First-principles data

We ran r2SCAN+rVV10 on the band of the antisymmetric Ga-O stretch of OH bonded to two Ga (mixed with the skeletal bend at OH bonded to two Ga; Ga-O stretch of OH bonded to Ga; 8 modes per cell) on (010) facet of beta-phase Ga<sub>2</sub>O<sub>3</sub> hydroxylated to 5.8 terminal and 5.8 bridging OH sites per nm² (computational cell 1.4 nm² in area) (remark: such values missed their lab check in r2SCAN+rVV10; noisy force constants; less sure, as it couples to atoms that were held) and found that its harmonic wavenumber (intensity-weighted mean) is 591 cm-1 and its harmonic wavenumber with D in place of H is 569 cm-1.

When a neutral Y atom interacting with a neutral Ag atom in vacuum (state: lowest found, energy reference: free atoms) is calculated with scalar-relativistic LDA (remark: not checked against measurements), the interaction energy (0.3 Å apart) is 10822.5 eV, the interaction energy (0.35 Å apart) is 7393.0 eV, the interaction energy (0.4 Å apart) is 5192.7 eV, the interaction energy (0.45 Å apart) is 3654.5 eV, the interaction energy (0.5 Å apart) is 2653.3 eV and the interaction energy (0.6 Å apart) is 1511.2 eV.

When substitutional Sn at a site 4.0 Å below the Rh(110) surface is calculated with rev-vdW-DF2 (remark: this method missed its lab check on pure metals), the substitution energy (Sn taken from solid α-Sn, Rh returned to solid Rh) is -0.60 eV.

When TiBr4 adsorbed on Si(100)-(2×1), with one Cl on each dimer atom (coverage 0.85 per nm², intact) is calculated with ωB97M-V//r2SCAN+rVV10 (remark: not checked against measurements), the adsorption energy (negative if bound) is -0.41 eV.

We ran ωB97M-V/SMD//B3LYP-D4 on intermediate 1 for Si-N cleavage of SiF<sub>3</sub>-NHSiH<sub>3</sub> (Si3N4 cluster model) by NH<sub>3</sub> in aqueous solution (3 further explicit waters, etchant at 1 mol/L, associative path; at this point: adduct) and found that its Si-N Wiberg bond order (bond to the leaving group) is 0.72, its intrinsic atomic orbital charge on the central Si is 1.96 e, its intrinsic atomic orbital charge on the leaving N is -1.18 e and its Si-O Wiberg bond order (new bond) is 0.68.

When the gas-phase dissociative electron attachment e⁻ + Zr(OMe)4(NH3) → Zr(OMe)4⁻ + NH3 is calculated with ωB97M-V//ωB97X-D3(BJ) (remark: not checked against measurements), the thermochemical threshold energy at 0 K is 1.07 eV.

When aqueous [Co(C5H5N)(H2O)5]²⁺ (octahedral, quartet, ligand bound by 1 ring N; ligand, in any protonation state: pyridine) is calculated with B3LYP-D4/C-PCM with 12 explicit outer waters, the mean bond length from Co to the ligand's ring N is 2.128 Å, the mean bond length from Co to water is 2.156 Å, the number of hydrogen bonds donated to the outer waters is 10 and the number of hydrogen bonds accepted from the outer waters is 4.

We ran PBEsol on Zn-Zr co-doped wurtzite GaN with 16.7% Zn and 16.7% Zr on the cation sites (zero stress, one Ga<sub>32</sub>Zn<sub>8</sub>Zr<sub>8</sub>N<sub>48</sub> special quasirandom structure (SQS), single-domain) (remark: the same calculation in r2SCAN+rVV10 missed its lab check) and found that its piezoelectric constant d33 is 11.0 pm/V, its piezoelectric constant d31 is -4.3 pm/V, its piezoelectric constant d15 is -3.9 pm/V and its piezoelectric constant d33,f of a clamped film (along c) is 7.24 pm/V.

When antimony substituting for gallium in wurtzite gallium(III) nitride in No. 186 (defects of charge +2 at 1 × 10²⁰ cm⁻³, no scattering by free electrons or holes) is calculated with HSE06 (partly with r2SCAN force constants) + T-matrix and Boltzmann transport (remark: the same calculation in r2SCAN missed its lab check on dopants that give free carriers; the defect's scattering is probably a little low), the mean phonon-defect scattering rate (1 THz) is 0.033 ns⁻¹, the mean phonon-defect scattering rate (1.5 THz) is 0.19 ns⁻¹, the mean phonon-defect scattering rate (2 THz) is 0.69 ns⁻¹, the mean phonon-defect scattering rate (3 THz) is 5.5 ns⁻¹, the mean phonon-defect scattering rate (4 THz) is 46 ns⁻¹ and the mean phonon-defect scattering rate (6 THz) is 38 ns⁻¹.

We ran r2SCAN with HSE06 band edges on ruthenium at an interstitial site in 4H-carborundum (remark: a lower state may be missing; less sure for a partly filled d or f shell; a charge may not be stable; the host's gap may be too narrow) and found that its transition level above valence band (+2/+1) is 2.19 eV, its transition level below conduction band (+2/+1) is 0.95 eV, its transition level above valence band (+1/0) is 2.21 eV, its transition level below conduction band (+1/0) is 0.92 eV, its transition level above valence band (0/-1) is 2.23 eV and its transition level below conduction band (0/-1) is 0.91 eV.

When a tin–hydrogen defect pair (Sn<sub>Hf</sub>–H<sub>i</sub>) in monoclinic hafnium dioxide (charge -1, C1 symmetry, local vibrational mode: the 2nd highest of 3) is calculated with RPBE at r2SCAN's lattice, the harmonic wavenumber is 1339 cm-1.

We ran r2SCAN+rVV10 on the reaction SiPh(OMe)3 → C9H13O3Si* + H* (by C-H scission, with the H going to the surface's N; SiPh(OMe)3 = trimethoxy(phenyl)silane) on clean (100) surface of TiN (1.16 nm² of surface per supercell) and found that its Bader charge of the reacting Ti atom at the transition state is 1.85 e, its Bader charge of the reacting N atom at the transition state is -1.72 e, its Bader charge of the reacting C atom at the transition state is -0.37 e and its Bader charge of the reacting H atom at the transition state is 0.33 e.

We ran r2SCAN on r2SCAN+rVV10 geometries on a surface O atom (bonded to H and Si, and to Mg of the adsorbate; donating an H bond to Cl; level with the adsorbate-free surface's top heavy atom; one of 2 alike) beside the adsorbed product of the step Mg-O-H* + HfCl4 → Mg-O-HfCl3* + HCl (earlier: MgCp2 binds at O-H and loses Cp as CpH, then H2O replaces the grafted group's Cp with OH, releasing CpH) on (101)-oriented α-cristobalite SiO<sub>2</sub> with a single-silanol surface concentration of 4.9 × 10¹⁴ cm⁻² (at a coverage of 0.61/nm²) (remark: the product may have lower forms) and found that its Bader charge of O (ground state) is -1.51 e and its Bader charge of O (with the core hole, counting its charge) is -0.89 e.

When phosphorus substituting for fluorine in rutile magnesium difluoride is calculated with r2SCAN with HSE06 band edges (remark: the host's gap may be too narrow), the transition level above valence band (+1/0) is 4.99 eV, the transition level below conduction band (+1/0) is 4.48 eV, the transition level above valence band (0/-1) is 6.68 eV, the transition level below conduction band (0/-1) is 2.78 eV, the transition level above valence band (-1/-2) is 7.85 eV and the transition level below conduction band (-1/-2) is 1.62 eV.

We ran ωB97X-D3(BJ) on gaseous TeMe(SMe) (name: (methanethiolato)(methyl)tellurium) and found that its zero-point energy is 2.078 eV.

We ran harmonic transition-state theory on rev-vdW-DF2 on the dissociation of adsorbed SiCl<sub>2</sub>OCH(CH<sub>3</sub>)<sub>2</sub> into adsorbed SiClOCH(CH<sub>3</sub>)<sub>2</sub> and adsorbed Cl on the Si-terminated (021) surface of C49-TiSi<sub>2</sub> (indexed with a < c < b) (remark: this method missed its lab check on barriers; the barrier may be too low, as DFT didn't follow the whole path) and found that its log10 of the forward rate constant in s⁻¹ (200 °C) is 9.7, its log10 of the forward rate constant in s⁻¹ (300 °C) is 10.3, its log10 of the forward rate constant in s⁻¹ (400 °C) is 10.7 and its log10 of the backward rate constant in s⁻¹ (300 °C, per site at unit coverages) is 5.9.

We ran r2SCAN-D4//ωB97X-D3(BJ) on the gas-phase dissociative ionization e⁻ + HfF(NMe2) → HfF⁺ + NMe2 + 2 e⁻ (remark: not checked against measurements) and found that its thermochemical threshold energy at 0 K is 10.69 eV.

We ran transition-state theory on optB88-vdW//r2SCAN+rVV10 on the reaction Zr(NMe2)4 → Zr(NMe2)3* + NMe2* (Zr(NMe2)4 = tetrakis(dimethylamido)zirconium) at a full inhibitor layer of butanethiol (bound by BuSH → C4H9* + S* + ½ H2; 2.7 per nm²) on bare W(110) slab (1.48 nm² slab cell, gas phase at 10 Pa) (remark: not checked against measurements; from a constrained structure, not a true saddle; the inhibitors move aside, over an unknown barrier; the product can fall back, so it assumes a further step that takes 1 s; the top may be a constrained point on the way into the layer; with estimated vibrations) and found that its log10 of the net rate per site in s⁻¹, ignoring competing reactions (150 °C) is -7.7, its log10 of the net rate per site in s⁻¹, ignoring competing reactions (250 °C) is -10.2 and its log10 of the net rate per site in s⁻¹, ignoring competing reactions (350 °C) is -11.8.

We ran rev-vdW-DF2 on isolated Rh atom on defective free-standing ML 1H-NbS<sub>2</sub> (one V_S, upper S sublayer) (remark: not checked against measurements; a trap on the path costs more to leave; from below, a trap on the path costs more to leave) and found that its barrier to pass through the sheet from where it lands (from above) is 1.41 eV and its barrier to pass through the sheet from where it lands (from below) is 1.33 eV.

We ran B2GP-PLYP-D3(BJ)//ωB97X-D3(BJ) on the gas-phase dissociation IrMe(CO) → Ir(CO) + CH3 (remark: not checked against measurements) and found that its bond dissociation energy at 0 K is 2.43 eV.

When a surface Ni atom (bonded to H and 4 Si, and to Ge of the adsorbate; 0.1 Å above the adsorbate-free surface's top heavy atom) beside reacted GeH4 (split into GeH3 (on Ni and Si) and H (on Si)) on clean NiSi(010) slab (Miller indices referred to the Pnma cell with b shortest) (at a coverage of 0.89/nm²) is calculated with PBEsol ΔSCF on r2SCAN+rVV10 geometries (remark: its lab check passed, but had no case like this; the thin slab distorts; the surface is metastable, as it has a lower form; its calibration, in a metal, may not carry over; other products may be lower), the core-level Ni 2p3/2 binding energy (from the Fermi level, calibrated to one measured line) is 853.16 eV.

When NiF<sub>3</sub>(H<sub>2</sub>O)<sub>3</sub>⁻ (aq) (octahedral structure, 2S + 1 = 3) is calculated with ωB97M-V/SMD//B3LYP-D4 with no outer waters, the HOMO energy is -10.013 eV, the LUMO energy (may be a diffuse state) is 0.795 eV, the continuum solvation energy is -374.1 kJ/mol and the dipole moment (about the center of mass) is 11.50 D.

We ran r2SCAN+rVV10//rev-vdW-DF2 on the reaction Ni(CH2CHCH2)(Cp)* → Ni(Cp)* + CH2CHCH2* on Ni-terminated δ-Ni2Si(100) (axes b < a < c) (remark: this method puts whole depositions too far uphill) and found that its reaction energy (each species adsorbed separately) is -0.34 eV.

When ZrO<sub>2</sub> (polar orthorhombic Pca2₁) doped with Ba on 3.12% of the cation sublattice and charge-balanced by vacancies on 1.56% of O sites ((001) film, 0% biaxial strain, Zr<sub>31</sub>BaO<sub>63</sub> SQS cell, homogeneous polarization switching via the tetragonal phase) is calculated with HSE06 on r2SCAN+rVV10 geometries (remark: not checked against measurements; the reversed state isn't stable), the barrier to reach the tetragonal phase is 37.7 meV per formula unit.